Computed values

## bare Ge(100) slab with buckled Ge–Ge dimers in p(2×2) periodicity, SiH4 adsorbed, 1.28 nm² surface unit cell, gas-phase pressure of 10 Pa
transition-state theory on rev-vdW-DF2//r2SCAN+rVV10 results
remark: this method missed its lab check on desorption
log10 θ_eq of the intact molecule at 250 °C, neglecting reactions: -7.9

## pre-reaction complex of the gas-phase ligand exchange AlCl3 + AlH(CH3)2 → AlHCl2 + Al(CH3)2Cl, singlet spin state
ωB97M-V//ωB97X-D3(BJ) results
remark: not checked against measurements
relative enthalpy at 298 K (vs. separated reactants): -118.5 kJ mol⁻¹

## amorphous Si3N4 with 4.3 F and 4.3 NH per nm², surface Si atom (bonded to F and 3 N; 1.5 Å below the surface's top heavy atom; one of 4 alike)
r2SCAN ΔSCF on r2SCAN+rVV10 geometries results
remark: its lab check passed, but had no case like this; one small patch, and a learned potential made the glass; the surface is metastable, as it has a lower form
Si 2p3/2 binding energy (referenced to the vacuum level, calibrated to one measured line): 107.99 eV
ΔBE(Si 2p3/2) vs. the substrate peak: 0.98 eV
Si 2p3/2 initial-state shift vs. the substrate line: 0.61 eV
Si 2p3/2 core-level shift from the substrate line (final-state part only): 0.37 eV

## single gas-phase pair of neutral Al and Ta atoms, lowest-energy state found, ratio of the interatomic potential to the unscreened nuclear repulsion
scalar-relativistic r2SCAN results
remark: not checked against measurements
screening function χ at an internuclear separation of 0.6 Å: 0.0326
screening function χ at an internuclear separation of 0.7 Å: 0.0222
screening function χ at an internuclear separation of 0.8 Å: 0.0159

## LaPt5 (P6/mmm, hexagonal), structure optimized with r2SCAN
r2SCAN with spin–orbit coupling + Boltzmann transport with a constant mean free path results
remark: the same calculation in r2SCAN missed its lab check; so anisotropic that a polycrystal's value can lie far from the mean
ordinary low-field Hall coefficient R_H for B ∥ a at 295 K (negative for electrons): 1.67 ×10⁻¹⁰ m³/C
ordinary Hall resistivity per unit field ρ_H/B at 295 K for weak B along c (negative for electron-like conduction): 5.54 ×10⁻¹⁰ m³/C
orientationally averaged weak-field ordinary Hall coefficient at 295 K: 2.96 ×10⁻¹⁰ m³/C

## hexagonal lanthanum oxide (P-3m1, trigonal), vacant La site (Va(La)), total spin moment of 1 μB in the 0 charge state and 0 μB in the -1 charge state, with a metastable structure in the 0 charge state
DD-r2SCAN results
remark: the same atoms are lower as another defect; from an extrapolated curve; such values missed their lab check
E_rel (q = 0, from the q = -1 geometry): 1.10 eV
Huang-Rhys parameter for charge state 0, from the relaxed geometry of charge state -1: 42

## HZO (HfZrO4) (Pc, monoclinic), substitutional Fe on the Hf site (Fe(Hf)), polar orthorhombic phase, Hf and Zr in alternate (001) planes, charge -1, spin 5/2, about C1 symmetry, nucleus: Hf with 7 O at 2.03 to 2.30 Å, 3.71 Å from the atom with the most spin
DFT-HSE06 results
remark: hardly checked against measurements for such a metal; the isotropic part lacks core polarization
principal component of A(¹⁷⁷Hf) with the smallest absolute value: 1.19 MHz
¹⁷⁷Hf HFC principal value A_ii (second largest in magnitude): 1.24 MHz
¹⁷⁷Hf principal hyperfine coupling constant (largest in magnitude): 1.85 MHz

## amorphous InGaZnO4 cooled from the melt at 3 K/ps, Ga atom (bonded to 4 O at 1.80 to 1.89 Å), defect-free, melt-quenched sample 2
r2SCAN with semicore states results
remark: such values missed their lab check; a learned potential made the glass
⁷¹Ga C_Q: 20.5 MHz

## Si28B24N54C8H10 model of amorphous SiBCN with 8 at.% hydrogen, reaction B-N + H2 → B-H + H-N of one molecule with one B-N bond, at one 1.44 Å bond picked for a low product, with the attacked B bonded to 2 N and 1 C, and the leaving N to 1 H and 2 B at angles of 104° and 114° to the bond, at the transition state
r2SCAN+rVV10 results
remark: the glass is a bond-switching model; a higher saddle may lie on the way
q_Bader(attacked B): 2.09 e
Bader charge q(N) of the leaving atom: -1.84 e
atoms-in-molecules (AIM) net charge of the molecule's attacking hydrogen: -0.43 e
Bader charge of the transferred hydrogen: 0.31 e

## aqueous reaction HF + H16OSi10 (SMILES O[SiH]1[SiH]2[SiH2][SiH]3[SiH2][SiH]([SiH2]2)[SiH2][SiH]1[SiH2]3) → H17FOSi10 (SMILES O[SiH](F)[SiH]1[SiH2][SiH]2[SiH2][SiH2][SiH2][SiH]([SiH2]2)[SiH2]1), un-ionized molecules at 1 M in pure water, without explicit solvation
r2SCAN-D4/SMD//B3LYP-D4 results
remark: checked against only a few measurements; the continuum hydrates HF too weakly
ΔG at 25 °C: -87.3 kJ mol⁻¹

## a-InGaZnO (In:Ga:Zn = 5:1:3), In atom (with a share of the trapped electrons; neighbours O at 2.17, 2.23, 2.24 and 2.25 Å; nearest metal Zn at 2.64 Å; 3.34 Å from the defect) at interstitial H (charge -1; as a hydroxyl; nearest metals Zn at 2.4 Å, Zn at 2.5 Å, In at 2.5 Å, In at 2.9 Å and In at 3.3 Å)
LAK ΔSCF on r2SCAN geometries results
remark: not checked against measurements; a learned potential made the glass; it may ionize in a larger cell; metals trap two of the electrons, and in HSE06 such forms are almost never as stable as charge +1; includes a lasting rearrangement of the glass; without the cell's charged background, about 0.2 eV higher per unit of positive charge
In 3d core-level shift (CLS) from the mean In binding energy in the pristine film: -0.37 eV

## the first transition state in the aqueous cleavage of the Ge-Ge bond of Ge(GeH3)(OH)2-GeH3 (a cluster model of germanium) by HF2⁻ with NH4⁺, 3 further explicit waters, etchant at 1 mol/L, its parts already together, direct path with no adduct; at this point: Ge-F forms and Ge-Ge breaks
B3LYP-D4/C-PCM results
Ge–Ge_LG distance (LG: leaving group): 3.543 Å
imag. freq. (abs. value): 51 cm⁻¹
internuclear distance of the nascent Ge–F bond: 1.823 Å
∠(incoming group···central atom–leaving group): 165 °

## zincblende GeSi, substitutional Se on the Si site (Se(Si)), ordered alloy, ground-state structure in each charge state
DD-r2SCAN results
remark: not checked against measurements
relaxation volume of the defect with charge +1, electron chemical potential at the VBM: 9.5 Å^3
defect relaxation volume in charge state +1 at E_F = E_CBM: 6.9 Å^3
biaxial strain coefficient of the formation energy ((001) plane, tensile strain positive) in charge state +1, Fermi energy at the valence-band maximum: -67 meV/%
slope of defect formation energy vs. tensile strain, uniaxial stress along [110], charge +1, Fermi level at the valence band edge: -32 meV/%

## gallium phosphide (GaP), substitutional O on the P site (O(P)), spin-polarized, total moment 1 μB at charge state 0 and 0 μB at charge state -1
DD-r2SCAN results
remark: one vibration describes it poorly; from an extrapolated curve; such barriers missed their lab check, and real ones can be far lower
classical thermal barrier for hole capture from the 1D configuration-coordinate model, starting charge state -1: 0.17 eV

## Si–O bond cleavage in SiF3-OSi(OH)3 (a cluster model of SiO2) by HF in aqueous solution, 3 additional explicit water molecules, 1 M etchant, associative mechanism
ωB97M-V/SMD//B3LYP-D4 results
remark: this method missed its lab check
Gibbs free energy change at 25 °C on going from the separated reactants to transition state 4 (breaking of the Si-O bond): 15.9 kJ mol⁻¹
relative free energy of the product complex (PC) at 25 °C, with the sum of the isolated reactants set to zero: 6.9 kJ mol⁻¹

## gas-phase reaction RuCpMe(CO)2 → RuCpMe(CO) + CO
ωB97M(2)//PBE0-D3(BJ) results
remark: this method missed its lab check
enthalpy of bond dissociation at 298 K: 212.6 kJ mol⁻¹

## a-In-Ga-O (cation ratio In:Ga = 1:5), O atom (bonded to 3 Ga; 2.52 Å from the defect) at an O vacancy (charge 0; the missing O was bonded to 4 Ga; nearest metals Ga at 1.3 Å, Ga at 1.6 Å, Ga at 2.3 Å, Ga at 2.3 Å and Ga at 3.4 Å)
HSE06 on r2SCAN geometries results
remark: such values missed their lab check; a learned potential made the glass
oxygen-17 quadrupolar coupling C_Q: 6.17 MHz

## aluminum (Al) (Fm-3m, cubic), brittle cleavage along a (111) sheet of Mn solutes occupying Al lattice sites, Mn coverage 3.63 atoms nm⁻² or 1 per 4 primitive 1×1 cells, no net cell charge, cleavage through a 2.30 Å interlayer gap
RPBE on rescaled r2SCAN geometries results
remark: not checked against measurements
change in unrelaxed cleavage energy per Mn atom with respect to the pristine crystal: 0.27 eV
maximum traction under rigid separation (estimated at the r2SCAN peak-traction opening): 12.1 GPa
relative change in peak traction compared with the pure crystal, estimated at the r2SCAN peak opening: 12.0 %

## the gas-phase dissociative electron attachment e⁻ + SiH2(NMe2) → SiH2 + NMe2⁻
CCSD(T)//ωB97X-D3(BJ) results
remark: not checked against measurements
thermochemical reaction threshold ΔE(0 K): 2.46 eV

## a-InGaZnO (In:Ga:Zn = 3:1:2), O atom (bonded to 1 Ga and 3 Zn; 3.12 Å from the defect) at an O vacancy (charge 0; the missing O was bonded to 2 In, 1 Ga and 1 Zn; nearest metals Ga at 1.5 Å, In at 1.9 Å, Zn at 2.0 Å, In at 2.6 Å and Ga at 3.0 Å)
HSE06 on r2SCAN geometries results
remark: such values missed their lab check; a learned potential made the glass; the sign means little, as η is near 1
oxygen-17 quadrupolar coupling C_Q: 3.10 MHz

## pristine W(110), Mo(CO)6 adsorbed on a full inhibitor layer of trichloro(propyl)silane (bound by Si(nPr)Cl3 → SiC3H7* + 3 Cl*; 1.3 per nm²), surface cell area 1.48 nm²
optB88-vdW//r2SCAN+rVV10 results
remark: not checked against measurements; the adsorbed molecule has taken so much charge that it has all but reacted; the inhibitors move aside, over an unknown barrier
ΔE_ads for the molecularly adsorbed state (negative = stable): -2.66 eV

## gas-phase dissociative electron attachment e⁻ + Ti(OEt) → Ti + OEt⁻
r2SCAN-D4//ωB97X-D3(BJ) results
remark: not checked against measurements; a ground state's spin is unsure
thermochemical reaction threshold ΔE(0 K): 3.01 eV

## rhombohedral molybdenum disulfide, As in an interstitial position (As(i))
r2SCAN+rVV10 with HSE06 band edges results
remark: a lower state may be missing; a charge may not be stable; a further charge may be stable
highest thermodynamically stable charge state: 3 e

## H_i near the interface of Al0.5Ga0.5N grown pseudomorphically on GaN(0001), 2.4 Å into the Al0.5Ga0.5N from interface 1, the Ga face, (0001), of GaN against Al0.5Ga0.5N, bonded to 1 N at charge +1, bonded to 2 Al + 1 Ga at charge -1, Fermi level at the VBM of GaN, against H2 molecules
DFT-HSE06 results
remark: one site in one model; not checked against measurements
formation energy of the 0 charge state: 2.98 eV
formation energy of the -1 charge state: 4.89 eV

## non-crystalline RuO2 skin on Ru(0001) carrying 3.8 OH groups per nm² (native oxide of ruthenium, modelled), reaction MoOCl4 → MoOCl3* + Cl*, surface cell area 1.57 nm²
r2SCAN+rVV10 results
remark: this method missed its lab check on barriers; a lower path may exist; a structure isn't fully relaxed; includes a rearrangement of the surface; its electronic state is in doubt; one patch of a glass that a learned potential made
activation barrier from the adsorbed state: 0.93 eV

## gaseous CoH(CO)2, name: dicarbonylhydridocobalt
ωB97M-V//ωB97X-D3(BJ) results
remark: spin-contaminated
H 1s contribution to the orbital from which the electron is removed in vertical ionisation: 32 %
Co 3d contribution to the orbital from which the electron is removed in vertical ionisation: 28 %
Co 4s contribution to the orbital from which the electron is removed in vertical ionisation: 15 %
C 2p contribution to the orbital from which the electron is removed in vertical ionisation: 9 %
C 2s contribution to the orbital from which the electron is removed in vertical ionisation: 7 %
O 2p contribution to the orbital from which the electron is removed in vertical ionisation: 4 %

## a-InGaZnO (In:Ga:Zn = 1:3:6), Zn atom (bonded to 4 O; 2.85 Å from the defect) at interstitial H (charge +1; as a hydroxyl; nearest metals Zn at 2.4 Å, Ga at 2.5 Å, Zn at 2.6 Å, Zn at 2.8 Å and Zn at 2.9 Å)
DFT-r2SCAN results
remark: not checked against measurements; a learned potential made the glass; without the cell's charged background, about 0.2 eV higher per unit of positive charge; with the core hole its sign may differ
initial-state ΔBE(Zn 1s) vs. the Zn mean in the defect-free film: 0.17 eV
initial-state ΔBE(Zn 1s) vs. the same atom without the defect: 0.04 eV

## gas-phase dissociative ionization e⁻ + PH2(iPr) → PH2⁺ + iPr + 2 e⁻
PBE0-D3(BJ)//ωB97X-D3(BJ) results
remark: not checked against measurements
thermochemical reaction threshold ΔE(0 K): 12.69 eV

## monoclinic hafnium oxide (P21/c, monoclinic), vacant Hf site (Va(Hf)), spin-polarized, total moment 0 μB at charge state 0 and 1 μB at charge state -1
HISS + one-dimensional multiphonon theory with HSE06 coupling results
remark: a lower electronic state was found; the carrier changes its orbital on the way; one vibration describes it poorly; from an extrapolated curve; such values missed their lab check badly, and real capture can be far faster
σ_n(T = 300 K) for direct multiphonon capture of an electron at a defect of charge 0: 7.4e-18 cm²

## single Pt adatom on clean ZrN(100), non-reacted adsorption configuration
RPBE results
remark: the same calculation in r2SCAN+rVV10 missed its lab check
binding energy relative to the free atom (positive = bound): 4.38 eV

## gas-phase dissociative electron attachment e⁻ + CH2=C=O → CHCO + H⁻, parent molecule: ketene
B2GP-PLYP-D3(BJ)//ωB97X-D3(BJ) results
remark: not checked against measurements
thermochemical reaction threshold ΔE(0 K): 3.94 eV

## gaseous PtH2, name: platinum dihydride
ωB97M-V//ωB97X-D3(BJ) results
lowest-energy spin multiplicity: 1